Relaxed structures from a DFT study of Ni on Ge's site at the Lomer edge dislocation in Ge (Fd-3m)

They can include metastable forms and reference structures, such as a clean host or a free molecule. Learned potentials proposed many of the starting structures, and made any amorphous part.

The defect in the dipole's cell (Ge559Ni, charge -2), relaxed in r2SCAN:
560
Lattice="19.962 -20.1924 -2.0262 19.9653 20.1924 1.9898 0 0 16.0607" pbc="T T T"
Ge 20.044 -18.034 -0.018
Ge 22.15 -16.59 -0.021
Ge 18.166 -16.548 -0.018
Ge 20.489 -12.265 -0.019
Ge 24.501 -12.268 -0.024
Ge 16.587 -12.205 -0.014
Ge 12.658 -12.082 -0.012
Ge 10.639 -10.765 -0.009
Ge 14.662 -10.757 -0.013
Ge 18.56 -10.784 -0.015
Ge 22.5 -10.815 -0.021
Ge 26.572 -10.846 -0.026
Ge 8.648 -6.776 -0.006
Ge 12.649 -6.765 -0.01
Ge 16.539 -6.578 -0.003
Ge 20.406 -6.472 -0.015
Ge 24.436 -6.446 -0.025
Ge 28.566 -6.318 -0.032
Ge 32.658 -6.306 -0.032
Ge 10.645 -5.476 -0.008
Ge 6.784 -5.267 -0.006
Ge 14.514 -5.255 -0.009
Ge 18.379 -5.016 0.001
Ge 22.349 -5.018 -0.013
Ge 26.42 -4.965 -0.026
Ge 34.817 -4.957 -0.032
Ge 30.611 -4.776 -0.029
Ge 9.403 -1.31 -0.009
Ge 11.898 -1.307 -0.009
Ge 5.638 -0.822 -0.004
Ge 15.672 -0.807 -0.013
Ge 1.604 -0.746 -0.002
Ge 19.723 -0.734 -0.02
Ge 23.71 -0.713 0.012
Ge 37.49 -0.691 -0.035
Ge 27.816 -0.557 -0.02
Ge 33.384 -0.553 -0.031
Ge 19.682 -19.444 1.99
Ge 22.333 -15.154 1.987
Ge 18.352 -15.129 1.99
Ge 20.392 -13.694 1.988
Ge 24.424 -13.736 1.984
Ge 16.514 -13.578 1.993
Ge 10.645 -9.427 1.998
Ge 14.668 -9.413 1.995
Ge 18.566 -9.386 1.992
Ge 22.503 -9.359 1.986
Ge 26.573 -9.34 1.981
Ge 30.612 -9.339 1.978
Ge 8.626 -8.11 2.001
Ge 12.657 -8.099 1.996
Ge 16.594 -7.964 1.996
Ge 20.494 -7.905 1.991
Ge 24.507 -7.911 1.985
Ge 28.592 -7.83 1.98
Ge 10.651 -4.172 1.999
Ge 6.875 -3.903 2.001
Ge 14.436 -3.89 1.998
Ge 18.218 -3.572 2.013
Ge 22.197 -3.567 1.985
Ge 26.286 -3.513 1.977
Ge 34.949 -3.493 1.976
Ge 30.606 -3.237 1.976
Ge 8.878 -2.598 1.999
Ge 12.424 -2.597 1.999
Ge 5.194 -2.22 2.004
Ge 16.113 -2.202 1.998
Ge 20.113 -2.077 2.024
Ge 24.131 -2.093 2.041
Ge 37.148 -2.111 1.972
Ge 28.244 -1.977 1.985
Ge 32.976 -1.971 1.976
Ge 8.276 1.974 2.002
Ge 13.02 1.977 1.996
Ge 4.104 2.114 2.006
Ge 17.186 2.138 1.998
Ge 25.132 2.193 2.009
Ge 36.057 2.223 1.974
Ge 28.825 2.597 1.983
Ge 32.374 2.601 1.98
Ge 10.648 3.239 1.998
Ge 6.302 3.496 2.001
Ge 14.986 3.502 1.993
Ge 23 3.529 2.039
Ge 19.124 3.596 1.982
Ge 26.808 3.884 1.988
Ge 34.377 3.907 1.977
Ge 30.598 4.172 1.981
Ge 8.622 7.828 1.999
Ge 12.671 7.826 1.997
Ge 16.743 7.921 1.995
Ge 20.758 7.906 1.996
Ge 24.655 7.96 1.99
Ge 28.592 8.099 1.983
Ge 10.65 9.333 1.997
Ge 14.681 9.349 1.995
Ge 18.751 9.363 1.993
Ge 22.687 9.387 1.988
Ge 26.58 9.411 1.985
Ge 24.738 13.58 1.986
Ge 16.828 13.739 1.994
Ge 20.86 13.697 1.99
Ge 22.9 15.131 1.988
Ge 18.92 15.157 1.991
Ge 21.106 1.987 2.169
Ge 20.044 -18.034 3.997
Ge 22.15 -16.59 3.994
Ge 18.166 -16.548 3.997
Ge 20.49 -12.265 3.996
Ge 24.501 -12.267 3.992
Ge 16.587 -12.205 4.001
Ge 12.658 -12.083 4.003
Ge 10.639 -10.766 4.005
Ge 14.662 -10.757 4.001
Ge 18.56 -10.785 3.999
Ge 22.5 -10.814 3.993
Ge 26.572 -10.845 3.99
Ge 8.647 -6.776 4.008
Ge 12.648 -6.766 4.003
Ge 16.535 -6.584 4
Ge 20.41 -6.469 3.995
Ge 24.436 -6.44 3.991
Ge 28.568 -6.317 3.988
Ge 32.657 -6.304 3.985
Ge 10.645 -5.476 4.006
Ge 6.783 -5.267 4.008
Ge 14.513 -5.256 4.003
Ge 18.374 -5.027 3.997
Ge 22.35 -5.008 3.992
Ge 26.426 -4.963 3.991
Ge 34.818 -4.956 3.984
Ge 30.612 -4.772 3.987
Ge 9.407 -1.308 4.006
Ge 11.902 -1.305 4.007
Ge 5.638 -0.822 4.012
Ge 15.688 -0.795 4
Ge 1.605 -0.746 4.013
Ge 23.578 -0.664 3.991
Ge 37.491 -0.692 3.98
Ge 27.818 -0.566 3.99
Ge 33.384 -0.552 3.984
Ge 19.871 -0.523 3.986
Ge 7.867 0.555 4.009
Ge 13.44 0.563 4.003
Ge 3.761 0.694 4.013
Ge 17.572 0.724 3.997
Ni 21.715 0.753 4.003
Ge 25.551 0.755 3.993
Ge 35.614 0.824 3.981
Ge 29.353 1.3 3.986
Ge 31.846 1.312 3.987
Ge 10.647 4.777 4.005
Ge 6.436 4.96 4.009
Ge 14.852 4.961 4.003
Ge 18.896 5.016 3.999
Ge 22.878 5.018 3.998
Ge 26.737 5.254 3.99
Ge 34.468 5.269 3.985
Ge 30.605 5.477 3.987
Ge 8.595 6.308 4.007
Ge 12.699 6.309 4.005
Ge 16.826 6.457 4.002
Ge 20.845 6.468 3.999
Ge 24.712 6.579 3.993
Ge 28.6 6.765 3.99
Ge 32.603 6.776 3.985
Ge 18.752 10.817 4
Ge 22.692 10.786 3.994
Ge 26.587 10.756 3.992
Ge 14.68 10.851 4.002
Ge 24.664 12.206 3.993
Ge 16.753 12.271 4.001
Ge 20.764 12.267 3.997
Ge 12.671 12.369 4.004
Ge 19.102 16.593 3.999
Ge 23.085 16.55 3.996
Ge 21.208 18.037 3.996
Ge 21.103 2.001 5.827
Ge 24.128 -2.09 5.946
Ge 19.682 -19.444 6.005
Ge 22.332 -15.154 6.002
Ge 18.352 -15.129 6.005
Ge 20.391 -13.694 6.003
Ge 24.424 -13.736 5.999
Ge 16.514 -13.578 6.008
Ge 10.645 -9.428 6.013
Ge 14.669 -9.413 6.008
Ge 18.566 -9.386 6.005
Ge 22.503 -9.359 6
Ge 26.574 -9.34 5.997
Ge 30.612 -9.338 5.997
Ge 8.627 -8.11 6.015
Ge 12.657 -8.099 6.011
Ge 16.595 -7.963 6.004
Ge 20.494 -7.904 6
Ge 24.507 -7.911 5.996
Ge 28.592 -7.829 5.998
Ge 10.65 -4.173 6.014
Ge 6.874 -3.904 6.016
Ge 14.436 -3.89 6.008
Ge 18.22 -3.565 5.975
Ge 22.196 -3.565 5.998
Ge 26.286 -3.509 6.002
Ge 34.951 -3.492 5.992
Ge 30.607 -3.235 5.997
Ge 8.877 -2.598 6.013
Ge 12.424 -2.598 6.014
Ge 5.194 -2.221 6.019
Ge 16.112 -2.2 6.002
Ge 20.118 -2.068 5.963
Ge 37.149 -2.111 5.987
Ge 28.245 -1.977 5.994
Ge 32.978 -1.972 5.99
Ge 8.277 1.973 6.017
Ge 13.021 1.977 6.011
Ge 4.104 2.114 6.021
Ge 17.189 2.138 5.998
Ge 25.127 2.194 5.976
Ge 36.057 2.223 5.989
Ge 28.823 2.597 5.991
Ge 32.373 2.602 5.994
Ge 10.649 3.24 6.014
Ge 6.303 3.496 6.016
Ge 14.988 3.502 6.013
Ge 22.998 3.535 5.964
Ge 19.123 3.602 6.021
Ge 26.805 3.883 5.991
Ge 34.376 3.906 5.993
Ge 30.596 4.172 5.993
Ge 8.622 7.829 6.015
Ge 12.671 7.828 6.013
Ge 16.743 7.922 6.008
Ge 20.758 7.906 6
Ge 24.655 7.96 5.997
Ge 28.592 8.099 5.996
Ge 10.649 9.335 6.015
Ge 14.681 9.35 6.011
Ge 18.751 9.364 6.008
Ge 22.687 9.387 6
Ge 26.58 9.411 5.999
Ge 24.737 13.58 6
Ge 16.828 13.74 6.009
Ge 20.861 13.697 6.005
Ge 22.9 15.131 6.003
Ge 18.921 15.157 6.006
Ge 20.045 -18.034 8.013
Ge 22.151 -16.589 8.01
Ge 18.166 -16.548 8.013
Ge 20.489 -12.265 8.011
Ge 24.501 -12.267 8.007
Ge 16.587 -12.205 8.015
Ge 12.657 -12.083 8.017
Ge 14.662 -10.757 8.014
Ge 18.559 -10.784 8.012
Ge 22.5 -10.815 8.007
Ge 26.572 -10.845 8.005
Ge 8.646 -6.78 8.024
Ge 12.648 -6.766 8.017
Ge 16.54 -6.576 8.002
Ge 20.405 -6.471 8.004
Ge 24.436 -6.445 8.005
Ge 28.565 -6.315 8.009
Ge 32.658 -6.304 8.002
Ge 10.644 -5.478 8.021
Ge 6.783 -5.268 8.023
Ge 14.513 -5.254 8.015
Ge 18.381 -5.012 7.989
Ge 22.348 -5.016 7.999
Ge 26.418 -4.962 8.006
Ge 34.818 -4.956 7.999
Ge 30.61 -4.775 8
Ge 9.403 -1.31 8.021
Ge 11.897 -1.307 8.021
Ge 5.638 -0.822 8.027
Ge 15.672 -0.807 8.013
Ge 1.605 -0.746 8.029
Ge 19.724 -0.73 8.009
Ge 23.709 -0.709 7.974
Ge 37.491 -0.691 7.995
Ge 27.816 -0.557 7.998
Ge 33.384 -0.552 7.998
Ge 7.867 0.556 8.024
Ge 13.434 0.558 8.017
Ge 3.761 0.694 8.028
Ge 17.552 0.707 8
Ge 21.586 0.802 7.966
Ge 25.58 0.816 7.997
Ge 35.613 0.824 7.997
Ge 29.353 1.309 8
Ge 31.847 1.312 8.001
Ge 10.647 4.777 8.021
Ge 6.436 4.96 8.024
Ge 14.852 4.963 8.018
Ge 18.895 5.04 8.011
Ge 22.862 5.001 7.976
Ge 26.734 5.251 7.997
Ge 34.467 5.269 8
Ge 30.603 5.475 8
Ge 8.595 6.309 8.023
Ge 12.699 6.311 8.023
Ge 16.818 6.466 8.022
Ge 20.848 6.478 8.01
Ge 24.703 6.567 7.99
Ge 28.597 6.764 8.002
Ge 32.601 6.776 7.999
Ge 18.753 10.819 8.014
Ge 22.693 10.786 8.007
Ge 26.588 10.756 8.005
Ge 14.68 10.853 8.018
Ge 24.665 12.206 8.007
Ge 16.753 12.272 8.017
Ge 20.764 12.268 8.012
Ge 12.671 12.371 8.02
Ge 23.086 16.55 8.011
Ge 19.103 16.592 8.014
Ge 21.208 18.037 8.011
Ge 19.682 -19.444 10.02
Ge 22.333 -15.154 10.018
Ge 18.353 -15.128 10.021
Ge 20.392 -13.694 10.018
Ge 24.425 -13.736 10.014
Ge 16.515 -13.577 10.024
Ge 10.644 -9.429 10.027
Ge 14.67 -9.409 10.018
Ge 18.564 -9.386 10.019
Ge 22.502 -9.36 10.014
Ge 26.573 -9.341 10.013
Ge 30.611 -9.338 10.013
Ge 8.621 -8.118 10.031
Ge 12.657 -8.099 10.025
Ge 16.597 -7.957 10.013
Ge 20.492 -7.904 10.014
Ge 24.505 -7.914 10.012
Ge 28.591 -7.831 10.013
Ge 10.646 -4.174 10.029
Ge 6.873 -3.905 10.031
Ge 14.43 -3.895 10.025
Ge 18.186 -3.624 10.015
Ge 22.166 -3.594 10.013
Ge 26.266 -3.498 10.01
Ge 34.947 -3.492 10.007
Ge 30.6 -3.238 10.008
Ge 8.874 -2.598 10.028
Ge 12.42 -2.6 10.028
Ge 5.193 -2.221 10.034
Ge 16.108 -2.208 10.019
Ge 20.063 -2.141 10.015
Ge 24.077 -2.098 10.002
Ge 37.147 -2.111 10.003
Ge 28.231 -1.965 10.009
Ge 32.973 -1.97 10.006
Ge 8.278 1.973 10.032
Ge 13.024 1.973 10.025
Ge 4.105 2.114 10.036
Ge 17.195 2.113 10.015
Ge 21.185 2.144 10.012
Ge 25.138 2.211 10.008
Ge 36.058 2.223 10.004
Ge 28.828 2.601 10.008
Ge 32.375 2.6 10.009
Ge 10.651 3.24 10.029
Ge 6.304 3.496 10.032
Ge 14.996 3.498 10.024
Ge 19.101 3.615 10.021
Ge 23.059 3.633 10.018
Ge 26.818 3.896 10.01
Ge 34.378 3.907 10.008
Ge 30.602 4.175 10.01
Ge 8.622 7.829 10.031
Ge 12.672 7.828 10.029
Ge 16.74 7.929 10.025
Ge 20.761 7.911 10.016
Ge 24.651 7.953 10.002
Ge 28.591 8.096 10.01
Ge 10.65 9.335 10.031
Ge 14.679 9.355 10.029
Ge 18.751 9.366 10.022
Ge 22.69 9.389 10.015
Ge 26.577 9.406 10.008
Ge 30.603 9.426 10.009
Ge 24.738 13.578 10.015
Ge 16.829 13.74 10.025
Ge 20.861 13.696 10.02
Ge 22.9 15.13 10.018
Ge 18.921 15.157 10.021
Ge 20.045 -18.034 12.028
Ge 22.15 -16.59 12.025
Ge 18.166 -16.548 12.028
Ge 20.488 -12.264 12.026
Ge 24.5 -12.267 12.022
Ge 16.587 -12.202 12.031
Ge 12.66 -12.078 12.034
Ge 10.639 -10.765 12.037
Ge 18.559 -10.781 12.029
Ge 22.498 -10.813 12.023
Ge 26.571 -10.847 12.019
Ge 14.666 -10.749 12.031
Ge 8.644 -6.781 12.037
Ge 12.646 -6.767 12.034
Ge 16.527 -6.596 12.03
Ge 20.402 -6.481 12.025
Ge 24.432 -6.449 12.021
Ge 28.559 -6.313 12.019
Ge 32.654 -6.304 12.016
Ge 10.641 -5.479 12.035
Ge 6.782 -5.268 12.038
Ge 14.511 -5.258 12.033
Ge 18.364 -5.045 12.026
Ge 22.343 -5.024 12.024
Ge 26.407 -4.955 12.02
Ge 34.816 -4.956 12.014
Ge 30.606 -4.772 12.017
Ge 9.402 -1.31 12.037
Ge 11.896 -1.309 12.036
Ge 5.638 -0.822 12.042
Ge 15.667 -0.815 12.03
Ge 1.604 -0.746 12.044
Ge 19.701 -0.743 12.026
Ge 23.721 -0.701 12.024
Ge 37.49 -0.691 12.01
Ge 27.818 -0.555 12.02
Ge 33.383 -0.553 12.014
Ge 7.866 0.556 12.04
Ge 13.433 0.557 12.033
Ge 3.761 0.694 12.043
Ge 17.542 0.703 12.028
Ge 21.577 0.759 12.026
Ge 25.589 0.827 12.023
Ge 35.613 0.824 12.012
Ge 29.353 1.312 12.017
Ge 31.847 1.313 12.017
Ge 10.649 4.777 12.037
Ge 6.436 4.96 12.04
Ge 14.859 4.957 12.033
Ge 18.905 5.039 12.029
Ge 22.889 5.05 12.027
Ge 26.739 5.257 12.02
Ge 34.469 5.27 12.015
Ge 30.608 5.478 12.018
Ge 8.597 6.308 12.037
Ge 12.703 6.307 12.036
Ge 16.824 6.464 12.032
Ge 20.852 6.489 12.029
Ge 24.725 6.599 12.024
Ge 28.603 6.767 12.02
Ge 32.605 6.78 12.016
Ge 26.581 10.744 12.023
Ge 18.755 10.818 12.031
Ge 22.695 10.783 12.025
Ge 14.678 10.856 12.034
Ge 24.666 12.204 12.023
Ge 16.754 12.271 12.032
Ge 20.766 12.266 12.027
Ge 12.669 12.371 12.035
Ge 23.085 16.55 12.026
Ge 19.101 16.592 12.029
Ge 21.207 18.036 12.026
Ge 19.682 -19.444 14.035
Ge 22.332 -15.154 14.033
Ge 18.352 -15.128 14.036
Ge 20.391 -13.694 14.033
Ge 24.423 -13.736 14.029
Ge 16.514 -13.576 14.038
Ge 10.646 -9.427 14.045
Ge 14.671 -9.409 14.044
Ge 18.564 -9.386 14.039
Ge 22.502 -9.361 14.032
Ge 26.574 -9.342 14.026
Ge 30.612 -9.342 14.022
Ge 8.627 -8.11 14.047
Ge 12.658 -8.098 14.043
Ge 16.597 -7.958 14.046
Ge 20.493 -7.905 14.038
Ge 24.506 -7.914 14.03
Ge 28.593 -7.832 14.024
Ge 10.646 -4.175 14.043
Ge 6.873 -3.905 14.046
Ge 14.43 -3.895 14.042
Ge 18.186 -3.626 14.036
Ge 22.166 -3.594 14.032
Ge 26.266 -3.5 14.031
Ge 34.947 -3.493 14.022
Ge 30.6 -3.237 14.025
Ge 8.875 -2.598 14.045
Ge 12.419 -2.601 14.044
Ge 5.193 -2.221 14.049
Ge 16.108 -2.209 14.041
Ge 20.062 -2.142 14.035
Ge 24.079 -2.1 14.045
Ge 37.147 -2.111 14.018
Ge 28.231 -1.966 14.031
Ge 32.973 -1.97 14.022
Ge 8.278 1.972 14.048
Ge 13.025 1.972 14.042
Ge 17.195 2.112 14.042
Ge 21.186 2.142 14.041
Ge 25.138 2.21 14.039
Ge 36.057 2.223 14.02
Ge 28.828 2.601 14.027
Ge 32.375 2.601 14.026
Ge 10.651 3.239 14.044
Ge 6.304 3.496 14.047
Ge 14.996 3.497 14.043
Ge 19.101 3.613 14.038
Ge 23.059 3.632 14.039
Ge 26.818 3.896 14.03
Ge 34.377 3.907 14.023
Ge 30.602 4.175 14.026
Ge 8.622 7.828 14.045
Ge 12.673 7.826 14.042
Ge 16.743 7.926 14.039
Ge 20.762 7.91 14.041
Ge 24.651 7.95 14.047
Ge 28.592 8.097 14.03
Ge 10.651 9.331 14.043
Ge 14.681 9.352 14.039
Ge 18.752 9.365 14.04
Ge 22.691 9.388 14.036
Ge 26.577 9.405 14.039
Ge 24.737 13.578 14.03
Ge 16.828 13.74 14.039
Ge 20.861 13.696 14.036
Ge 22.899 15.13 14.033
Ge 18.92 15.157 14.036
Ge 4.105 2.114 14.051
Ge 25.579 0.815 16.049
Ge 35.613 0.824 16.027
Ge 29.353 1.308 16.034
Ge 31.847 1.312 16.033
Ge 14.853 4.962 16.048
Ge 18.899 5.035 16.05
Ge 26.735 5.251 16.043
Ge 34.468 5.271 16.03
Ge 30.604 5.477 16.034
Ge 12.699 6.309 16.049
Ge 16.821 6.462 16.044
Ge 20.85 6.477 16.049
Ge 28.598 6.765 16.038
Ge 32.602 6.779 16.03
Ge 18.753 10.818 16.048
Ge 22.693 10.786 16.043
Ge 26.588 10.756 16.04
Ge 14.68 10.852 16.047
Ge 24.665 12.207 16.039
Ge 16.752 12.271 16.047
Ge 20.764 12.267 16.043
Ge 12.671 12.368 16.048
Ge 23.084 16.55 16.041
Ge 19.101 16.592 16.044
Ge 21.207 18.036 16.041
Ge 7.866 0.556 16.056
Ge 13.434 0.558 16.05
Ge 3.761 0.694 16.059
Ge 17.552 0.706 16.057
Ge 21.588 0.796 16.086
Ge 10.647 4.777 16.052
Ge 6.435 4.96 16.055
Ge 22.86 4.995 16.081
Ge 8.595 6.307 16.052
Ge 24.702 6.563 16.06
